First-principles data

Compound, Space group, Case, Method, Calculated direct band gap [eV]
MgS, "P6_3mc, No. 186", (0001) plane strained biaxially by +1.2%, PBE+D3, 3.299